Computed values

Within DFT (r2SCAN), substitutional Al paired with a Li interstitial defect in Si (charge 0, C3v symmetry, local vibrational mode: the only one, shared by the defect's Al and Li) is found to have an isotope shift of the harmonic wavenumber (⁶Li in place of ⁷Li at the defect's Li) of 9.7 cm-1 and an isotope shift of the harmonic wavenumber (³⁰Si in place of ²⁸Si at a Si 2.37 Å from the defect's Al) of -2.5 cm-1.

A Ga dopant on a Mg site paired with a H interstitial defect in MgO (charge 0, C3v symmetry, local vibrational mode: the highest of 2, mainly a stretch of Ga-H) was studied in DFT (r2SCAN), where its isotope shift of the harmonic wavenumber (D in place of the defect's H) equals -666.7 cm-1 and its harmonic H/D wavenumber ratio (D in place of the defect's H) equals 1.402.

N on O's site next to N on O's site in HfZrO4 [Pc] (polar orthorhombic phase, Hf and Zr in alternate (001) planes, charge +3, at a 3-fold site of O and a 4-fold site of O, C1 symmetry, local vibrational mode: the only one, mainly a stretch of N-N) was studied in DFT (r2SCAN) (remark: its lab check passed, but had no case like this), where its isotope shift of the harmonic wavenumber (¹⁵N in place of ¹⁴N at both of the defect's N) equals -65.0 cm-1.

B on Ga's site next to interstitial N in wurtzite GaN [P63mc] (charge +2, Cs symmetry, local vibrational mode: the 10th highest of 11, in a phonon gap) was studied in DFT (r2SCAN) (remark: its lab check passed, but had no case like this), where its isotope shift of the harmonic wavenumber (¹⁰B in place of ¹¹B at the defect's B) equals 4.0 cm-1 and its isotope shift of the harmonic wavenumber (¹⁵N in place of ¹⁴N at an N 1.46 Å from the defect's B) equals -8.2 cm-1.

A C-on-Si antisite defect paired with a F dopant on a C site in 4H-CSi (4H polytype, charge +2, Cs symmetry, local vibrational mode: the highest of 3, mostly of atoms other than the defect's C and F, in a phonon gap) was studied in DFT (r2SCAN) (remark: its lab check passed, but had no case like this), where its isotope shift of the harmonic wavenumber (¹³C in place of ¹²C at the defect's C) equals -2.0 cm-1 and its isotope shift of the harmonic wavenumber (¹³C in place of ¹²C at a C 1.57 Å from the defect's C) equals -7.5 cm-1.

Within DFT (r2SCAN), a Re dopant on a Mo site paired with a H interstitial defect in molybdenite (MoS2) [P63/mmc] (2H polytype, at the measured lattice, charge 0, Cs symmetry, local vibrational mode: the 2nd highest of 3, a bend or wag of H across its bond to S) is found to have an isotope shift of the harmonic wavenumber (D in place of the defect's H) of -238.1 cm-1 and a harmonic H/D wavenumber ratio (D in place of the defect's H) of 1.398.

A B dopant on a Ga site paired with an As monovacancy in AsGa (charge +1, Cs symmetry, local vibrational mode: the highest of 3) was studied in DFT (r2SCAN), where its isotope shift of the harmonic wavenumber (¹⁰B in place of ¹¹B at the defect's B) equals 27.7 cm-1.

An Al monovacancy paired with a H interstitial defect in AlN (charge -1, C1 but nearly Cs symmetry, local vibrational mode: the 3rd highest of 3, a bend or wag of H across its bond to N) was studied in DFT (r2SCAN), where its isotope shift of the harmonic wavenumber (¹⁵N in place of ¹⁴N at an N 1.03 Å from the defect's H) equals -4.2 cm-1.

Within DFT (r2SCAN), a Hf dopant on an Al site paired with a H interstitial defect in rhombohedral perovskite AlLaO3 (charge 0, C1 symmetry, local vibrational mode: the 3rd highest of 3 found about its light atoms) is found to have an isotope shift of the harmonic wavenumber (D in place of the defect's H) of -328.8 cm-1 and a harmonic H/D wavenumber ratio (D in place of the defect's H) of 1.367.

Substitutional Al paired with substitutional B in cubic diamond (C) (charge +1, nearly C3v symmetry, local vibrational mode: the 2nd highest of 2) was studied in DFT (r2SCAN), where its isotope shift of the harmonic wavenumber (¹⁰B in place of ¹¹B at the defect's B) equals 20.9 cm-1.

A C dopant on a S site paired with a W monovacancy in tungstenite (S2W) [P63/mmc] (2H polytype, at the measured lattice, charge 0, C1 symmetry, local vibrational mode: the 3rd highest of 6) was studied in DFT (r2SCAN), where its isotope shift of the harmonic wavenumber (¹³C in place of ¹²C at the defect's C) equals -15.2 cm-1 and its isotope shift of the harmonic wavenumber (³⁴S in place of ³²S at an S 1.79 Å from the defect's C) equals -1.3 cm-1.

Within DFT (r2SCAN), a Li dopant on a Zn site paired with a Li interstitial defect in OZn (charge 0, Cs symmetry, local vibrational mode: the 3rd highest of 8, mostly of atoms other than the defect's Li and Li) (remark: its lab check passed, but had no case like this; the structure may be metastable in r2SCAN; may lie within the host's longitudinal optical band) is found to have an isotope shift of the harmonic wavenumber (⁶Li in place of ⁷Li at both of the defect's Li) of 6.3 cm-1.

A B dopant on a Ge site paired with a Si monovacancy in zinc-blende GeSi [F-43m] (an ordered alloy, charge 0, C3v symmetry, local vibrational mode: the 2nd highest of 3, in a phonon gap) was studied in DFT (r2SCAN) (remark: its lab check passed, but had no case like this; a nearby empty level may soften the modes too much; may depend on the cell's size and k-points), where its isotope shift of the harmonic wavenumber (¹⁰B in place of ¹¹B at the defect's B) equals 5.1 cm-1.

F on O's site next to interstitial H in cubic Y2O3 [Ia-3] (charge 0, C1 symmetry, local vibrational mode: the 3rd highest of 3) was studied in DFT (r2SCAN), where its isotope shift of the harmonic wavenumber (D in place of the defect's H) equals -259.9 cm-1 and its harmonic H/D wavenumber ratio (D in place of the defect's H) equals 1.366.

Within DFT (r2SCAN), a N dopant on an O site paired with a H interstitial defect in cassiterite (O2Sn) (charge 0, Cs symmetry, local vibrational mode: the highest of 4, mainly a stretch of N-H) is found to have an isotope shift of the harmonic wavenumber (D in place of the defect's H) of -912.5 cm-1, a harmonic H/D wavenumber ratio (D in place of the defect's H) of 1.371 and an isotope shift of the harmonic wavenumber (¹⁵N in place of ¹⁴N at the defect's N) of -7.0 cm-1.

C on As's site next to a vacancy of As in zinc-blende AlAs [F-43m] (charge 0, Cs symmetry, local vibrational mode: the 3rd highest of 11 found about its light atoms, mainly a stretch of Al-C) was studied in DFT (r2SCAN) (remark: the defect has a further local mode, which wasn't calculated), where its isotope shift of the harmonic wavenumber (¹³C in place of ¹²C at the defect's C) equals -18.5 cm-1.